First-principles data

Crystal & Case & Method & Remark & Result \\
\hline
gas-phase dissociative ionization e⁻ + Ni(CO)2(NCMe) → Ni(CO)(NCMe) + CO⁺ + 2 e⁻ & NCMe: acetonitrile & ωB97M-V//ωB97X-D3(BJ) & not checked against measurements & thermochemical threshold energy at 0 K 15.27 eV \\
gas-phase dissociative ionization e⁻ + RhCp(chd) → RhCp + chd⁺ + 2 e⁻ & chd: 1,3-cyclohexadiene & ωB97M-V//ωB97X-D3(BJ) & not checked against measurements & thermochemical threshold energy at 0 K 11.04 eV \\
CHCHCCCH* dissociation into CHCHC* and CHC* on the Co/Si-terminated CoSi(100) surface & - & harmonic transition-state theory on optB88-vdW//rev-vdW-DF2 & the same calculation in rev-vdW-DF2 missed its lab check on barriers & log10 of the forward rate constant in s⁻¹ (200 °C) 2.0; log10 of the forward rate constant in s⁻¹ (300 °C) 4.0; log10 of the forward rate constant in s⁻¹ (400 °C) 5.5; log10 of the backward rate constant in s⁻¹ (300 °C, per site at unit coverages) 8.3 \\
amorphous phase of In-Ga-Zn-O with 2:1:1 cation stoichiometry & O atom (bonded to 1 In and 2 Ga; 3.47 Å from the defect) at an O vacancy holding one H (charge -1; as H on metal; the missing O was bonded to 1 In, 1 Ga and 1 Zn; nearest metals In at 2.2 Å, In at 2.6 Å, Ga at 3.3 Å, Zn at 3.6 Å and Ga at 3.8 Å) & LAK on r²SCAN geometries & such values missed their lab check; a learned potential made the glass; it may ionize in a larger cell; metals trap two of the electrons, and in HSE06 such forms are almost never as stable as charge +1; includes a lasting rearrangement of the glass & quadrupole coupling C_Q of ¹⁷O 5.50 MHz \\
In-Zn-O in the amorphous phase (In:Zn at. ratio 1:1) & O atom (bonded to 3 In and 1 Zn; 2.71 Å from the defect) at interstitial H (charge -1; as H on metal; nearest metals In at 1.7 Å, In at 1.9 Å, In at 2.7 Å, In at 2.8 Å and In at 3.4 Å) & r2SCAN & such values missed their lab check; a learned potential made the glass; usually not the lowest form at this charge & quadrupole coupling C_Q of ¹⁷O 1.49 MHz; field-gradient asymmetry η 0.66 \\
the reaction SiH3Cl* → SiH3* + Cl* on Si-terminated tetragonal MoSi2(112) precovered with 16.9 Si per nm² & 1.24 nm² cell & RPBE//rev-vdW-DF2 & the surface itself rearranges; the layer rearranges into a lower form than its reference; the layer has a lower arrangement that the search missed; counts from the reactant's rearranged layer; the reactant is unbound in this method, so this means little & activation barrier from the adsorbed reactant 0.77 eV \\
BH$_{3}$ adsorbate on a bare silicon (100) substrate, p(2×2) buckled-dimer surface & associative (non-dissociative) adsorption at 0.85 nm⁻² & RPBE-D3//r²SCAN+rVV10 & the same calculation in r2SCAN+rVV10 missed its lab check; partly dissociated, with a bond stretched by over 18% & adsorption energy (against half a free B2H6 molecule) -0.81 eV \\
hydroxylated α-quartz SiO$_{2}$(0001) (9.7 geminal silanols/nm²) & ordered monolayer of the silanetriol C12H25F3O3Si (O-H* + R-Si(OH)3 → O-Si(OH)2R* + H2O, R = 12,12,12-trifluorododecyl), grafting density 3.25 molecules/nm², 2 per simulation cell & BEEF-vdW on rev-vdW-DF2 geometries & not checked against measurements; the silanes aren't cross-linked & reaction energy per molecule (from the uncoated surface and the gas, negative if favourable) -1.11 eV \\
gas-phase dissociation AlMe(OMe)2⁻ → AlMe(OMe) + OCH3⁻ & - & ωB97M-V//ωB97X-D3(BJ) & not checked against measurements; the ion is at best metastable & dissociation energy at 0 K 3.32 eV \\
O abstraction from HCOOH* to give CHOH* and O* on Mo(110) bearing 1.7 PhEt per nm² & 1.75 nm² cell, PhEt: ethylbenzene & r²SCAN+rVV10//rev-vdW-DF2 & the same calculation in rev-vdW-DF2 missed its lab check on clean surfaces' barriers; the search may have missed a lower arrangement of the layer; any barrier to entering the layer is left out & energy of the transition state relative to the gas-phase reactant -1.40 eV \\
initially bare Si0.5Ge0.5(100), with buckled dimers (p(2×2)), after adsorbing 6.5 HF per nm² & periodic surface cell, 1.23 nm² in area & rev-vdW-DF2//r²SCAN+rVV10 & a rebuilt layer, which a real surface needn't reach; one random arrangement of the alloy; r2SCAN+rVV10 missed its lab check on level shifts & shift of the vacuum level from the unmodified surface (against the potential deep in the slab) 0.64 eV \\
H-covered diamond(001)-2×1 & reaction H(g) + H* → H2(g) (abstraction by a radical) at a surface C atom, slab model with a 1.01 nm² lateral cell & ωB97M-V//r²SCAN+rVV10 & r2SCAN+rVV10 missed its lab check on barriers & activation barrier (from the adsorbed state) 0.31 eV; transition-state energy (relative to the separated reactants) 0.39 eV; reverse barrier (from the adsorbed products) 0.34 eV; overall barrier (largest rise from any state to a later one, desorption included) 0.39 eV \\
NH* dissociation to H* and N* on the Si-terminated NiSi$_{2}$(111) surface & - & optB88-vdW//rev-vdW-DF2 & the same calculation in rev-vdW-DF2 missed its lab check & activation barrier from the adsorbed reactant 1.23 eV \\
V_O in a-In-Ga-O (In:Ga = 1:5) & number of atoms: 180, sample index: 5 & HISS & a learned potential made the glass; not checked against measurements; corrected for the glass's own relaxation & transition level below conduction band (+2/0, between each charge's most stable site) 0.49 eV \\
clean Ge(001)-2×1 & reaction SiH3CH3(g) → SiH2CH3* + H* (dissociative adsorption; SiH2CH3 goes to the Sn atom and H to the Ge atom) at neighbouring atoms of two dimers in one row (bare Ge and bare Sn), 2.56 nm² cell & r²SCAN+rVV10 & - & zero-point correction to the activation barrier (from the adsorbed state) -0.07 eV; zero-point correction to the transition-state energy (relative to the separated reactants) -0.05 eV; zero-point correction to the adsorption energy before reaction 0.02 eV; zero-point correction to the reaction energy (from the separated reactants to the product) 0.02 eV \\
unsupported 5-cation-layer ZrO$_{2}$ (111) slab cleaved from the centrosymmetric orthorhombic Pbcn phase & indexed in a 5.0 × 5.6 × 5.2 Å basis, double-sided H$_{2}$O adsorption, 2 per side per 48 Å² cell & r²SCAN+rVV10 & not checked against measurements; the Pbcn crystal isn't quite a minimum; it may have no barrier to the lower form; only metastable & effective coordination number in cation layer 1 (counted from the surface, mean of both faces) 5.5; effective coordination number in cation layer 2 (counted from the surface, mean of both faces) 5.8; effective coordination number in cation layer 3 (counted from the surface, mean of both faces) 5.8 \\